Calculated properties

At the PBEsol level, InGaBN₃ in Cm, #8 (on the lattice of InAlBN3) shows a calculated band gap of 1.37 eV.

According to r2SCAN, Rb2CaH4 in I4/mmm (-3% biaxial strain in the (110) plane) has a lowest optical phonon at the zone centre (negative if imaginary) of 56.58 cm⁻¹.

According to MACE-MPA-0 (machine-learned potential), CoPdSi₂ in P2₁/m, #11 has a formation energy of -0.55 eV/atom.

According to LDA, NbPtSe₄ in P2/m, #10 (at 4 GPa) has a density of states within about 0.2 eV of the Fermi level of 0.661 states/eV per atom.

At the vdW-DF2 level, Ba₂BiTaO₆ in R3̄, #148 (-2% biaxial strain in the (0001) plane) shows an electron effective mass of 0.48 m_e.

At the PBEsol level, Fe₃PtNi in P4mm, #99 (+0.8% uniaxial strain along [001]) (remark: doubtful) shows a density of states within about 0.2 eV of the Fermi level of 0.803 states/eV per atom.

According to PBEsol, LuRe₆Sn₆ in P6/mmm, #191 (+2.4% biaxial strain in the (0001) plane) has a strain normal to the (0001) plane of -1.908 %.

At the PBE level, an atomically thin sheet of Mo₃WTe₈ shows a calculated band gap of 0.00 eV.

According to PBE, Ga2BAsSb2 in P3m1 (remark: doubtful) has a density of states within about 0.2 eV of the Fermi level of 0.033 states/eV per atom.

According to LDA, MnFe₂ in P3̄m1, #164 (-1.5% biaxial strain in the (0001) plane) has a density of states within about 0.2 eV of the Fermi level of 1.498 states/eV per atom, a mean Fermi velocity of 2.481 10⁵ m/s, a spin polarisation near the Fermi level of 42.94 % and a largest spin moment on one atom of 1.919 μB.

At the PET-MAD-S 1.6 (machine-learned potential) level, Ir₂AgCuAl₁₂ in P3m1, #156 shows a lowest optical phonon at the zone centre (negative if imaginary) of 43.25 cm⁻¹.

At the rev-vdW-DF2 level, α-MoTe₂ (at 1 GPa) shows a lattice constant a of 3.517 Å, a lattice constant c of 13.85 Å, a density of 7.860 g/cm³, a mean distance to the nearest neighbour of 2.726 Å and a mean distance from the Te site to its 3 nearest neighbours of 2.726 Å. As measured, MoTe2 (2H, P63/mmc) at ambient pressure has a = 3.519, c = 13.964 Å (slightly Te-deficient, MoTe2-x with x 0.01-0.1). As measured, MoTe2 (hexagonal, P63/mmc) at ambient pressure has a density of 7.7 g/cm³ (298 K).

According to optB88-vdW, double perovskite Ba₂ZnMoO₆ has a calculated smallest direct gap of 2.348 eV.

At the rev-vdW-DF2 level, InVP₂Cl₂ in Pm, #6 (+1% biaxial strain in the (100) plane) shows a largest spin moment on one atom of 1.761 μB, an energy relative to the unstrained cell of 0.581 meV/atom and a mean in-plane stress, positive in tension of 0.500 GPa.

At the PBE level, an atomically thin sheet of ScBiSb₂Se₂Te₄ (remark: doubtful) shows an ionization potential of 5.42 eV.

At the LDA level, half-Heusler ScNiSb shows a formation energy of -0.99 eV/atom.

According to PET-MAD-S 1.6 (machine-learned potential), Ti₂GeSi in C222, #21 has a formation energy of -0.23 eV/atom.

At the PBEsol level, MoMn₂Si in Fm3̄m, #225 shows a density of 8.287 g/cm³, a mean distance to the nearest neighbour of 2.478 Å, a lattice constant a of 5.723 Å and a mean distance from the Mo site to its 8 nearest neighbours of 2.478 Å.

At the PBE level, HfTiO₄ in R3̄m, #166 (on the lattice of HfZrO4) shows a mean distance to the nearest neighbour of 2.182 Å and a mean distance from the Ti site to its 8 nearest neighbours of 2.184 Å.

At the PET-OMat-S (machine-learned potential) level, Ti3Hf2C2N3 in R3m (-1.2% biaxial strain in the (0001) plane) shows an energy relative to the unstrained cell of 5.312 meV/atom and a mean in-plane stress, positive in tension of -6.637 GPa.

According to WC, Ti6CoCu in P-6m2 has a density of states within about 0.2 eV of the Fermi level of 1.376 states/eV per atom and a largest spin moment on one atom of 0.001 μB.

At the PBE level, Cd₂SnMgO₄ in P4mm, #99 (at 5 GPa) shows a volume of 13.8 Å³/atom.

According to LDA (VWN), Co₂SiGe in P4/mmm, #123 (-1% uniaxial strain along [110]) has a density of states within about 0.2 eV of the Fermi level of 0.876 states/eV per atom, a mean Fermi velocity of 2.916 10⁵ m/s, a spin polarisation near the Fermi level of -40.63 % and a largest spin moment on one atom of 0.474 μB.

At the PBEsol level, Sr2HfZrO6 in Pmm2 (remark: doubtful) shows a hole mass (harmonic mean over directions) of 1.361 m_e.

At the GFN1-xTB (tight binding) level, wurtzite BeSe in P63mc shows a volume of 17.0 Å³/atom.

According to PBE+D3(BJ), Zn₅SSe₂Te₂ in R3m, #160 (+1.2% uniaxial strain along [11-20]) has a hole mass (harmonic mean over directions) of 0.181 m_e.

At the PBEsol level, LiLaTa₂O₇ in I4̄m2, #119 shows an electron effective mass of 0.51 m_e.

At the r2SCAN level, InGaAl₂N₄ in Aem2, #39 shows a formation energy of -0.95 eV/atom.

At the r2SCAN level, InAlNAs in Pmm2, #25 shows a volume of 18.2 Å³/atom.

According to r2SCAN, CrWN2 in R-3m (remark: not the ground state) has a density of states within about 0.2 eV of the Fermi level of 0.383 states/eV per atom, a mean Fermi velocity of 5.718 10⁵ m/s, a spin polarisation near the Fermi level of 33.78 % and a largest spin moment on one atom of 2.829 μB.

According to LDA, Mg₂Zn₃O₅ in Imm2, #44 (-1.5% biaxial strain in the (001) plane) has a calculated smallest direct gap of 1.750 eV. In the lab, Zn0.6Mg0.4O (alloy, wurtzite, P63mc) shows an optical gap of 4.35 eV (film, 298 K, approximate, excitonic absorption edge, barrier layers, optical transmittance).

According to HSE06+D4, 6H-SiC (started as P63mc (form 1)) has a calculated smallest direct gap of 4.149 eV. When SiC (3C, F-43m) is measured, the smallest direct gap is 6.0 eV (298 K).